DFT results

N site occupied by O in a stack of amorphous SiO2 between two TaN(001) contacts with an extra 4.0 O per nm², electrode surface layer at interface 1, local coordination 5×Ta, areal concentration 8.0×10¹³ cm⁻²
functional: r²SCAN
remark: one site in one model
d_min of the O atom (bond to Ta): 2.18 Å
Q_Bader(O): -1.40 e